Calculations on the reaction Si-O + H2O → Si-OH + H-O of one molecule with one Si-O bond in glassy Al₂SiO₅ (at one 1.57 Å bond picked for a low transition state, with the attacked Si bonded to 4 O, and the leaving O to 1 Si and 1 Al at an angle of 147° to the bond) with transition-state theory on r2SCAN+rVV10 (remark: not checked against measurements; a learned potential made the glass; other bonds change too; may be several orders of magnitude too high; the search is unsure in glasses with a metal; the attacked bond doesn't fully break; no tunnelling or back reaction) yield a decadic logarithm of the rate in s⁻¹, normalised per bond, with the dissolved molecules in equilibrium with 1 bar of gas at 25 °C of 1.8.
With r2SCAN on HSE06 geometries, we obtain for the (Va_{C}–Va_{Si}) defect complex in beta-SiC (3C polytype, charge +1, spin 3/2, about C3v symmetry, nucleus: Si with 4 C at 1.88 to 1.89 Å, 4.61 Å from the atom with the most spin, mean of 6 alike) (remark: a state with opposed spins is lower; not HSE06's ground state) a spin density integrated over the atom's Voronoi cell of 0.007 electrons.